Simulation summary

At the DFT (r2SCAN) level, Y5RuZn4 (P4/mmm) shows an average Bader charge of Y of 1.49 e, an average Bader charge of Ru of -1.89 e and an average Bader charge of Zn of -1.40 e.
At the DFT (r2SCAN) level, Ca7ZrN6 (Ibam) shows an average Bader charge of Ca of 1.41 e, an average Bader charge of Zr of 2.08 e and an average Bader charge of N of -1.99 e.
At the DFT (r2SCAN) level, Y3Ir8In (R3m) shows an average Bader charge of Y of 1.75 e, an average Bader charge of Ir of -0.75 e and an average Bader charge of In of 0.75 e.
According to DFT (r2SCAN), CaIrZnAl (C2/m) has an average Bader charge of Ca of 1.39 e, an average Bader charge of Ir of -2.80 e, an average Bader charge of Zn of -0.04 e and an average Bader charge of Al of 1.45 e.